First-principles data

Q: What does PBEsol give for Co3FeB4 (Pm) (-0.75% uniaxial strain along [010])?
A: The mean atomic volume is 8 Å³/atom.